r2SCAN ΔSCF on r2SCAN+rVV10 geometries predicts that a surface Ir atom (bonded to 9 Ir, and to P of the adsorbate; 1.1 Å below the adsorbate-free surface's top heavy atom) beside intact adsorbed PH3 on Ir(111), with a quarter layer of O in fcc hollows (2×2) (coverage 0.98 per nm²) (remark: its lab check passed, but had no case like this; at best metastable, as a reacted form is lower) has a core-level Ir 4f7/2 binding energy (from the Fermi level, calibrated to one measured line) of 60.57 eV, a core-level Ir 4f7/2 binding-energy shift (relative to the substrate's own line) of -0.24 eV, an initial-state part of the Ir 4f7/2 shift (relative to the substrate's own line) of -0.50 eV and a final-state (screening) part of the Ir 4f7/2 shift (relative to the substrate's own line) of 0.26 eV.